{"formula": "Ge5Si2Sn", "sg": "P3m1", "case": "ε_[0001] = -1%, uniaxial", "xc": "DFT (r2SCAN)", "mean atomic volume [Å^3/atom]": 23.3}
{"formula": "Ge2OTeZr2", "sg": "P4mm", "case": "under 10 GPa pressure", "xc": "MACE-MPA-0 (machine-learned potential)", "mean atomic volume [Å^3/atom]": 17.4}